Calculated properties

Compound	Functional	ΔE vs. BCC [meV per atom]
hcp Pd	RPA@r²SCAN	10.54